DFT results

At the r2SCAN+rVV10 level, polar orthorhombic (Pca21) HfO2 with Be on 3.12% of the cation sites and compensating vacancies on 1.56% of the O sites ((001) film at 0% biaxial strain, one quasi-random Hf31BeO63 cell, uniform polarization reversal with oxygen crossing the cation planes, through Pbcm) shows a mean anion displacement relative to the cations of 0.725 Å and a path-averaged Z* per anion of -2.04 e. At the r2SCAN+rVV10 level, polar orthorhombic (Pca21) HfO2 with Gd on 6.25% of the cation sites and compensating vacancies on 1.56% of the O sites ((111) film at 0% biaxial strain, one quasi-random Hf30Gd2O63 cell, uniform polarization reversal through the tetragonal structure) (remark: the tetragonal structure is distorted) shows a mean anion displacement relative to the cations of 0.538 Å and a path-averaged Z* per anion of -1.94 e. At the r2SCAN+rVV10 level, polar orthorhombic (Pca21) HfO2 with Al on 6.25% of the cation sites and Nb on 6.25% of the cation sites ((001) film at 0% biaxial strain, one quasi-random Hf28Al2Nb2O64 cell, uniform polarization reversal with oxygen crossing the cation planes, through Pbcm) shows a mean anion displacement relative to the cations of 0.741 Å and a path-averaged Z* per anion of -2.03 e. According to r2SCAN+rVV10, polar orthorhombic (Pca21) HfO2 with Al on 6.25% of the cation sites and V on 6.25% of the cation sites (stress-free, one quasi-random Hf28Al2V2O64 cell, uniform polarization reversal with oxygen crossing the cation planes, through Pbcm) has a mean anion displacement relative to the cations of 0.920 Å and a path-averaged Z* per anion of -2.02 e. At the r2SCAN+rVV10 level, polar orthorhombic Hf0.75Zr0.25O2 (space group 29) with cation-site Gd at 12.5% and compensating O vacancies on 3.12% of the O sublattice (stress-free, one quasi-random Hf21Zr7Gd4O62 cell, uniform polarization reversal with oxygen crossing the cation planes, through Pbcm) shows a mean anion displacement relative to the cations of 0.760 Å and a path-averaged Z* per anion of -2.01 e.